Simulation summary

r2SCAN gives YWN3 (R3c) (-1% uniaxial strain along [11-20]) a calculated Eg^dir of 1.910 eV.